Simulation summary

HSE run on orthorhombic CaPtZn3(110) [No. 63], film thickness 15.4 Å (remark: doubtful: it includes the strain energy of another functional's geometry) finished: surface energy = 0.96 J/m2
r²SCAN run on monoclinic Ca3Pt4Si2(010) [No. 12], film thickness 4.2 Å finished: surface energy = 1.12 J/m2
vdW-DF3-opt1 run on tetragonal TaCu(100) [No. 129], film thickness 11.1 Å (remark: doubtful: it includes the strain energy of another functional's geometry) finished: surface energy = 2.55 J/m2
MACE-MPA-0 (machine-learned potential) run on monoclinic Y2FeC2(001) [No. 12], film thickness 11.3 Å finished: surface energy = 1.76 J/m2